Computed values

1. (001)-oriented YNbO<sub>4</sub> surface [No. 13], 5.3 Å slab: SCAN ionization energy 7.58 eV